First-principles data

r2SCAN ΔSCF predicts that an O atom (neighbours Ga at 1.84 Å (which has 4 O), Ga at 1.85 Å (5 O), Zn at 2.09 Å (4 O)) in amorphous gallium-zinc oxide (2:1 Ga:Zn) (sample 4, generated by quenching, no defect introduced) (remark: not checked against measurements; a learned potential made the glass) has a core-level O 1s binding-energy shift (relative to its element's mean in the defect-free film) of -0.24 eV.
r2SCAN+rVV10 gives an N atom (in C12H31GaN3; bonded to 2 C and Ga; accepting an H bond from O) of reacted Ga(NEt2)3 (turned into C12H31GaN3 (with H from the slab, on O)) on (101) surface of α-cristobalite SiO2 with a single-silanol density of 4.9 nm⁻² (surface coverage 0.61 nm⁻²) (remark: other products may be lower) a bond length N-C of 1.47 Å, a bond length N-Ga of 1.91 Å, a hydrogen-bond length from H to its acceptor (accepted from O) of 1.64 Å and a height above the adsorbate-free surface's top heavy atom of 1.9 Å.
HSE06 ΔSCF on r2SCAN geometries predicts that the germanium–vacancy complex (Ge_Y–V_O) in C-type yttria (charge +1, on the Y site with 6 O at 2.25 to 2.33 Å, atom: Y with 5 O at 2.19 to 2.28 Å, 2.4 Å from the defect) (remark: such values missed their lab check, which had only other elements) has a core-level Y 3d binding-energy shift (relative to the same site in the perfect crystal) of 0.51 eV and a core-level Y 3d binding-energy shift (relative to the mean over Y's sites in the perfect crystal) of 0.48 eV.
RPBE on r2SCAN geometries gives Y_Ta in a-Ta40W35Si25 (averaged over the different sites) (remark: not checked against measurements; a learned potential made the glass; only 1 site gave a value; sites were chosen for an easy hop of the host's atom) a binding energy to a neighbouring Ta vacancy (positive if they attract) of 1.00 eV, a barrier to hop into a neighbouring Ta vacancy of 0.23 eV and an activation energy of the vacancy hop relative to Ta's own (barrier difference less binding) of -2.02 eV.
HSE06 predicts that phosphorus substituting for silicon (P_Si) in sinoite (disilicon dinitride oxide) (spin-polarized, total moment 1 μB at charge state -2 and 0 μB at charge state -3, not the lowest-energy structure but a metastable one at charge state -2) (remark: it has rearranged away from the named sites; one charge is never the lowest (negative U)) has a mass-weighted displacement ΔQ between the charge states (-2/-3) of 2.55 amu^½ Å and a largest displacement of an atom between the charge states (-2/-3) of 0.32 Å.
DD-PBE0 on HSE06 geometries predicts that the aluminum–fluorine complex (Al_Ti–F_O) in tetragonal STO (charge +1, spin 1/2, on the O site with 4 Sr and 2 Ti at a mean 2.49 Å, about C1 symmetry, nucleus: Sr with 11 O at 2.68 to 2.82 Å and 1 F at 2.94 Å, 2.72 Å from the atom with the most spin) (remark: some of the distortion may be the host's own) has a net spin on the atom (in its Voronoi cell) of -0.004 electrons.
r2SCAN+rVV10//rev-vdW-DF2 gives atomic Cl adsorbed on Si-terminated tetragonal WSi2(112) precovered with 12.1 F per nm² (1.24 nm² cell) (remark: the same calculation in rev-vdW-DF2 missed its lab check on clean surfaces; the surface itself rearranges; the layer rearranges into a higher form than its reference, and a lower one may exist; the layer has a lower arrangement that the search missed; the search may have missed a lower arrangement of the layer; may include a further rebuilding of the surface) an adsorption energy (negative if bound) of -3.14 eV and a change in adsorption energy from the clean surface (positive if weaker) of 0.79 eV.
r2SCAN gives O on As's site at the As core of the perfect 60° dislocation in GaAs [F-43m] (Burgers vector 1/2⟨110⟩, line along ⟨110⟩, glide plane (111), core structure: glide set, with a 5/7 ring and a single period, one defect per 16.0 Å of line) (remark: this method missed its lab check in Si; the core shifts or is rebuilt, so it depends on the defects' spacing) a binding energy to the dislocation (positive if they attract, charge 0) of 1.94 eV.
r2SCAN gives platinum substituting for lanthanum (Pt_La) in cubic lanthana [Ia-3] (24d site, 6-fold O coordination, mean distance 2.45 Å) a distance from the Pt atom to its nearest neighbour, O (charge +1) of 2.11 Å, a displacement of the Pt atom from the lattice site (charge +1) of 0.12 Å, a distance from the Pt atom to its nearest neighbour, O (charge 0) of 1.99 Å, a displacement of the Pt atom from the lattice site (charge 0) of 0.87 Å, a distance from the Pt atom to its nearest neighbour, O (charge -1) of 2.08 Å and a displacement of the Pt atom from the lattice site (charge -1) of 1.07 Å.
HSE06 ΔSCF on r2SCAN+rVV10 geometries predicts that a surface Hf atom (bonded to 6 O, and to Cl of the adsorbate; 1.3 Å below the adsorbate-free surface's top heavy atom; one of 4 alike) beside reacted PCl3 (split into Cl2P (on Hf and O) and Cl (on Hf)) on bare monoclinic HfO2(-111) (coverage 0.76 per nm²) (remark: its lab check passed, but had no case like this; other products may be lower; less sure for a transition metal in a compound) has a core-level Hf 4f7/2 binding-energy shift (relative to the substrate's own line) of 0.15 eV.
r2SCAN gives cleavage through a sheet of Y on Cu sites in the (100) plane of Cu [Fm-3m] (3.92 Y per nm² or 1 per 4 primitive cells of the plane, neutral cell, cut between atomic planes 1.79 Å apart, with Y on the relaxed surface after cleaving) a work function (of the face with Y) of 2.62 eV.
RPBE//r2SCAN+rVV10 gives the ligand transfer F* + Zn(C2H5)2 → C2H5* + ZnF(C2H5), which hands C2H5 to a top Al atom (originally bonded to 5 F) on α-AlF3(01-12) at its fivefold-coordinated site (1.92 nm² supercell) (remark: r2SCAN+rVV10 missed its lab check on barriers; a lower path may exist; the product has a lower form) an overall barrier (largest rise from any state to a later one, desorption included) of 1.85 eV.
DD-r2SCAN gives the beryllium–selenium complex (Be_In–Se_P) in zinc-blende indium phosphide (minimum-energy configuration at every charge state) a relaxation volume (charge 0) of -17.0 Å³, a slope of the formation energy with tensile biaxial strain in the (001) plane (charge 0) of 69 meV/%, a slope of the formation energy with tensile strain under uniaxial stress along [110] (charge 0, minimum over orientations) of 28 meV/% and a slope of the formation energy with tensile strain under uniaxial stress along [110] (charge 0, maximum over orientations) of 40 meV/%.
r2SCAN with HSE06 band edges predicts that potassium substituting for gallium (K_Ga) in luzonite AlGa3As4 [P-43m] (atomically ordered alloy) has a highest stable charge of 1 e and a lowest stable charge of -2 e.
r2SCAN + T-matrix and Boltzmann transport predicts that copper substituting for gallium (Cu_Ga) in corundum-type gallium(III) oxide (charge state 0, 2 unpaired spins, defect concentration 1e20 cm⁻³, isotropic average) (remark: this method missed its lab check; leaves out scattering by the defect's spin or reorientation) has a lattice thermal conductivity at 300 K (with only the defect's mass change) of 16.3 W/(m K) and a lattice thermal conductivity at 300 K (with only the defect's force-constant change) of 16.2 W/(m K).
r2SCAN+rVV10 on r2SCAN geometries predicts that the recoil ejection of Al(OH) from the surface of hydroxylated α-Al2O3(1-102), with 4.1 terminal OH and 4.1 bridging OH per nm² (surface-normal impulse toward the vacuum on all of Al(OH), linked to the slab by 5 Al–O bonds, its Al located 2.26 Å below the uppermost atom, 1.22 nm² cell at 0 K) (remark: not checked against measurements) has a frozen-atom removal energy (to take neutral Al(OH) far away with every atom frozen) of 12.73 eV.